DFT results

Within HSE06 ΔSCF on r²SCAN+rVV10 geometries, an F atom (bonded to Si, and to Hf of the surface; F-Si 1.68 Å, F-surface Hf 2.32 Å) of intact adsorbed SiF4 on bare monoclinic HfO2(-111) (coverage 0.76 per nm²) (remark: not checked against measurements; at best metastable, as a reacted form is lower) is found to have a core-level F 1s binding-energy shift (relative to F bonded to Si in gaseous SiF4) of -2.54 eV.

An F atom (bonded to Pt of the surface; one of 2 alike) of reacted XeF2 (split into Xe (on Pt) and 2 × F (on Pt)) on bare Pt(111) (coverage 0.94 per nm²) was studied in r²SCAN ΔSCF on r²SCAN+rVV10 geometries (remark: not checked against measurements; other products may be lower), where its core-level F 1s binding-energy shift (relative to F bonded to Xe in gaseous XeF2, after adding the adsorbate-free surface's work function) equals -4.15 eV, its initial-state part of the F 1s shift (relative to F bonded to Xe in gaseous XeF2, after adding the adsorbate-free surface's work function) equals -0.90 eV and its final-state (screening) part of the F 1s shift (relative to F bonded to Xe in gaseous XeF2, after adding the adsorbate-free surface's work function) equals -3.25 eV.

Within r²SCAN ΔSCF on r²SCAN+rVV10 geometries, an F atom (bonded to Al of the surface) of reacted SF4 (split into F3S (on O) and F (on Al)) on pristine (0001) facet of α-phase Al2O3 (coverage = 0.73/nm2) (remark: not checked against measurements; other products may be lower) is found to have a core-level F 1s binding-energy shift (relative to F bonded to S in gaseous SF4, a mean over 4 such atoms) of -4.45 eV, an initial-state part of the F 1s shift (relative to F bonded to S in gaseous SF4, a mean over 4 such atoms) of -3.51 eV and a final-state (screening) part of the F 1s shift (relative to F bonded to S in gaseous SF4, a mean over 4 such atoms) of -0.94 eV.

Within r²SCAN ΔSCF on r²SCAN+rVV10 geometries, an F atom (bonded to S; one of 2 alike) of intact adsorbed SF4 on uncovered (0001) face of ruthenium (coverage = 0.99/nm2) (remark: not checked against measurements; at best metastable, as a reacted form is lower) is found to have a core-level F 1s binding-energy shift (relative to F bonded to S in gaseous SF4, F-S 1.56 Å, after adding the adsorbate-free surface's work function) of -5.57 eV, an initial-state part of the F 1s shift (relative to F bonded to S in gaseous SF4, F-S 1.56 Å, after adding the adsorbate-free surface's work function) of -2.00 eV and a final-state (screening) part of the F 1s shift (relative to F bonded to S in gaseous SF4, F-S 1.56 Å, after adding the adsorbate-free surface's work function) of -3.57 eV.

Within r²SCAN ΔSCF on r²SCAN+rVV10 geometries, an F atom (in F3S; bonded to S; F-S 1.59 Å) of reacted SF4 (split into F3S (on Ge) and F (on Si)) on H/Si0.5Ge0.5(100)-(2×1) with two H per dimer, one on each atom (coverage = 0.82/nm2) (remark: not checked against measurements; one random arrangement of the alloy; other products may be lower; less sure, as electrons probably drifted into a level that the hole pulls down) is found to have a core-level F 1s binding-energy shift (relative to F bonded to S in gaseous SF4, a mean over 4 such atoms) of -2.90 eV and a final-state (screening) part of the F 1s shift (relative to F bonded to S in gaseous SF4, a mean over 4 such atoms) of -2.29 eV.

Within PBEsol ΔSCF on r²SCAN+rVV10 geometries, an F atom (bonded to Mg of the surface; one of 2 alike) of reacted NF3 (split into FN (on Mg and O) and 2 × F (on Mg)) on clean MgO(100) (coverage = 0.71/nm2) (remark: not checked against measurements; other products may be lower; less sure, as electrons probably drifted into a level that the hole pulls down) is found to have a core-level F 1s binding-energy shift (relative to F bonded to N in gaseous NF3) of -7.81 eV.

An F atom (bonded to Ge of the surface; F-surface Ge 1.74 Å) of reacted ClF3 (split into ClF (with no bond to the surface) and 2 × F (on Ge)) on Ge(100)-(2×1), with one OH and one H on each dimer, and every OH on the same side of the row (coverage 0.78 per nm²) was studied in HSE06 ΔSCF on r²SCAN+rVV10 geometries (remark: not checked against measurements; other products may be lower), where its core-level F 1s binding-energy shift (relative to F bonded to Cl in gaseous ClF3, a mean over 3 such atoms) equals -4.32 eV.

Within RPBE ΔSCF on r²SCAN+rVV10 geometries, an F atom (bonded to Si, and to Ir of the surface) of intact adsorbed SiMe3F on O-covered Ir(111) (0.25 ML, fcc sites, 2×2) (coverage = 0.98/nm2) (remark: not checked against measurements) is found to have a core-level F 1s binding-energy shift (relative to F bonded to Si in gaseous SiMe3F, after adding the adsorbate-free surface's work function) of -0.83 eV.

An F atom (in F4Mo; bonded to Mo, and to Ta of the surface; one of 4 alike) of reacted MoF6 (split into F4Mo (on Ta) and 2 × F (on Ta)) on uncovered (110) face of tantalum (coverage = 0.81/nm2) was studied in r²SCAN ΔSCF on r²SCAN+rVV10 geometries (remark: not checked against measurements; other products may be lower), where its core-level F 1s binding-energy shift (relative to F bonded to Mo in gaseous MoF6, after adding the adsorbate-free surface's work function) equals -3.67 eV, its initial-state part of the F 1s shift (relative to F bonded to Mo in gaseous MoF6, after adding the adsorbate-free surface's work function) equals -0.93 eV and its final-state (screening) part of the F 1s shift (relative to F bonded to Mo in gaseous MoF6, after adding the adsorbate-free surface's work function) equals -2.74 eV.

An F atom (bonded to Si of the surface; 1.4 Å below the adsorbate-free surface's top heavy atom) of reacted SF4 (split into F2S (with no bond to the surface) and 2 × F (on Si)) on Cl-terminated Si(100)-(2×1) (one Cl per dimer atom) (coverage = 0.85/nm2) was studied in PBEsol ΔSCF on r²SCAN+rVV10 geometries (remark: not checked against measurements; other products may be lower), where its core-level F 1s binding-energy shift (relative to F bonded to S in gaseous SF4, a mean over 4 such atoms) equals -2.47 eV.

Within r²SCAN ΔSCF on r²SCAN+rVV10 geometries, an F atom (bonded to Ti) of intact adsorbed TiF4 on bare Mo(110) (coverage 0.89 per nm²) (remark: not checked against measurements) is found to have a core-level F 1s binding-energy shift (relative to F bonded to Ti in gaseous TiF4, after adding the adsorbate-free surface's work function) of -4.13 eV, an initial-state part of the F 1s shift (relative to F bonded to Ti in gaseous TiF4, after adding the adsorbate-free surface's work function) of -1.45 eV and a final-state (screening) part of the F 1s shift (relative to F bonded to Ti in gaseous TiF4, after adding the adsorbate-free surface's work function) of -2.68 eV.

An F atom (in C4F6; bonded to C; F-C 1.31 Å; one of 3 alike) of reacted hexafluorobutadiene (turned into C5H3F6 (with CH3 from the slab, on Si)) on α-cristobalite SiO2(101) with 2.4 OSiMe3 and 2.4 OH per nm² (coverage 0.61 per nm²) was studied in HSE06 ΔSCF on r²SCAN+rVV10 geometries (remark: not checked against measurements; one of several forms of this termination; other products may be lower), where its core-level F 1s binding-energy shift (relative to F bonded to C in gaseous C4F6, a mean over 6 such atoms) equals -1.38 eV.

Within RPBE ΔSCF on r²SCAN+rVV10 geometries, an F atom (in F5W; bonded to W; F-W 1.89 Å) of the adsorbed product of the step WF6 → WF5* + F* on uncovered (111) face of rhodium (coverage = 1.01/nm2) (remark: not checked against measurements; the product may have lower forms; a charge-transfer final state, so the main line may lie higher) is found to have a core-level F 1s binding-energy shift (relative to F bonded to W in gaseous WF6, after adding the adsorbate-free surface's work function) of -4.83 eV.

Within r²SCAN ΔSCF on r²SCAN+rVV10 geometries, an F atom (in F5W; bonded to W; F-W 1.88 Å) of the adsorbed product of the step WF6 → WF5* + F* on bare Al(111) (coverage 0.91 per nm²) (remark: not checked against measurements; the product may have lower forms) is found to have a core-level F 1s binding-energy shift (relative to F bonded to W in gaseous WF6, after adding the adsorbate-free surface's work function) of -5.50 eV, an initial-state part of the F 1s shift (relative to F bonded to W in gaseous WF6, after adding the adsorbate-free surface's work function) of -2.36 eV and a final-state (screening) part of the F 1s shift (relative to F bonded to W in gaseous WF6, after adding the adsorbate-free surface's work function) of -3.14 eV.

Within r²SCAN ΔSCF on r²SCAN+rVV10 geometries, an F atom (bonded to Ti of the surface; one of 2 alike) of the adsorbed product of the step WF5* → WF4* + F* (earlier: WF6 dissociates at its bond to F) on clean TiN(100) (coverage = 0.86/nm2) (remark: not checked against measurements; the product may have lower forms) is found to have a core-level F 1s binding-energy shift (relative to F bonded to W in gaseous WF6, after adding the adsorbate-free surface's work function) of -6.73 eV, an initial-state part of the F 1s shift (relative to F bonded to W in gaseous WF6, after adding the adsorbate-free surface's work function) of -4.09 eV and a final-state (screening) part of the F 1s shift (relative to F bonded to W in gaseous WF6, after adding the adsorbate-free surface's work function) of -2.64 eV.

Within r²SCAN ΔSCF, F on O's site next to Mg on Sc's site in cubic Sc2O3 (Ia-3) (charge 0, on the Sc site with 6 O at 2.12 Å, atom: F with 3 Sc at 2.17 to 2.28 Å, 1 Mg at 2.20 Å and 5 O at 2.68 to 2.76 Å, part of the defect) (remark: such values missed their lab check, which had only other elements) is found to have a core-level F 1s binding-energy shift (relative to F on O's site at charge +1) of -0.45 eV, an initial-state part of the F 1s shift (relative to F on O's site at charge +1) of -0.51 eV and a final-state (screening) part of the F 1s shift (relative to F on O's site at charge +1) of 0.06 eV.

Within HSE06 ΔSCF on r²SCAN+rVV10 geometries, an F atom (in ClF; bonded to Cl) of reacted ClF3 (split into ClF (on O) and 2 × F (on Zr)) on OH-terminated m-ZrO2(-111) (4.5 bridging OH nm⁻²) (coverage = 0.75/nm2) (remark: not checked against measurements; other products may be lower) is found to have a core-level F 1s binding-energy shift (relative to F bonded to Cl in gaseous ClF3, a mean over 3 such atoms) of -5.17 eV.

An F atom (bonded to Mo; F-Mo 1.85 Å) of intact adsorbed MoF6 on bare GaN(10-10) (coverage 1.01 per nm²) was studied in r²SCAN ΔSCF on r²SCAN+rVV10 geometries (remark: not checked against measurements; less sure, as electrons probably drifted into a level that the hole pulls down), where its core-level F 1s binding-energy shift (relative to F bonded to Mo in gaseous MoF6) equals -4.03 eV and its final-state (screening) part of the F 1s shift (relative to F bonded to Mo in gaseous MoF6) equals -2.10 eV.

An F atom (in ClF2; bonded to Cl; F-Cl 1.73 Å) of reacted ClF3 (split into ClF2 (on O) and F (on Ti)) on clean anatase TiO2(101) (coverage = 0.86/nm2) was studied in PBEsol ΔSCF on r²SCAN+rVV10 geometries (remark: not checked against measurements; other products may be lower), where its core-level F 1s binding-energy shift (relative to F bonded to Cl in gaseous ClF3, a mean over 3 such atoms) equals -3.31 eV.

Within r²SCAN ΔSCF on r²SCAN+rVV10 geometries, an F atom (bonded to C, and to La of the surface) of intact adsorbed hexafluoroacetylacetone (enol) on bare h-La2O3(0001) (coverage = 0.83/nm2) (remark: not checked against measurements; a little less sure, as it converged slowly) is found to have a core-level F 1s binding-energy shift (relative to F bonded to C in gaseous Hhfac, a mean over 3 such atoms) of -1.75 eV and a final-state (screening) part of the F 1s shift (relative to F bonded to C in gaseous Hhfac, a mean over 3 such atoms) of -1.30 eV.

Within PBEsol ΔSCF on r²SCAN geometries, the N–F complex (N_O–F_O) in zircon (ZrSiO4) (charge 0, atom: F with 1 Si at 1.71 Å and 2 Zr at 2.24 to 2.59 Å, part of the defect) (remark: such values missed their lab check, which had only other elements) is found to have a core-level F 1s binding-energy shift (relative to F on O's site at charge +1) of -0.83 eV.

An F atom (in CF; bonded to C) of reacted CF2 (split into CF (on Si and Ti) and F (on Ti)) on bare (001) surface of C54-TiSi2 (coverage = 0.64/nm2) was studied in RPBE ΔSCF on r²SCAN+rVV10 geometries (remark: not checked against measurements; the thin slab distorts; the surface is metastable, as it has a lower form; other products may be lower), where its core-level F 1s binding-energy shift (relative to F bonded to C in gaseous CF2, after adding the adsorbate-free surface's work function) equals -6.26 eV.

Within HSE06 ΔSCF on r²SCAN+rVV10 geometries, an F atom (bonded to Al of the surface; the lower in binding energy of 2 such) of reacted MoF6 (split into F4Mo (on Al and N) and 2 × F (on Al)) on clean AlN(10-10) (coverage = 1.08/nm2) (remark: not checked against measurements; other products may be lower) is found to have a core-level F 1s binding-energy shift (relative to F bonded to Mo in gaseous MoF6) of -4.93 eV.

An F atom (in F5Mo; bonded to Mo; one of 2 alike) of reacted MoF6 (split into F5MoO (with O from the slab, on In) and F (on In)) on bare bixbyite In2O3(111) (coverage 0.56 per nm²) was studied in PBEsol ΔSCF on r²SCAN+rVV10 geometries (remark: not checked against measurements; other products may be lower; less sure, as electrons probably drifted into a level that the hole pulls down), where its core-level F 1s binding-energy shift (relative to F bonded to Mo in gaseous MoF6) equals -2.05 eV.

Within HSE06 ΔSCF on r²SCAN+rVV10 geometries, an F atom (bonded to 2 Ga of the surface) of reacted HF (split into F (on Ga) and H (on O)) on pristine β-Ga2O3(010) (coverage = 0.73/nm2) (remark: not checked against measurements; the surface is metastable, as it has a lower form; other products may be lower) is found to have a core-level F 1s binding-energy shift (relative to F bonded to H in gaseous HF) of -2.96 eV.

An F atom (bonded to In of the surface; one of 2 alike) of reacted SF6 (split into F3S (with no bond to the surface), 2 × F (on In) and F (on P)) on clean InP(110) (coverage = 0.68/nm2) was studied in HSE06 ΔSCF on r²SCAN+rVV10 geometries (remark: not checked against measurements; other products may be lower), where its core-level F 1s binding-energy shift (relative to F bonded to S in gaseous SF6) equals -6.06 eV.

Within HSE06 ΔSCF on r²SCAN+rVV10 geometries, an F atom (in F5W; bonded to W) of the adsorbed product of the step O-H* + WF6 → O-WF5* + HF on 4H-SiC(0001), with one OH on each top Si atom (coverage 1.02 per nm²) (remark: not checked against measurements; an idealized termination; the product may have lower forms; less sure, as electrons probably drifted into a level that the hole pulls down) is found to have a core-level F 1s binding-energy shift (relative to F bonded to W in gaseous WF6) of -3.34 eV.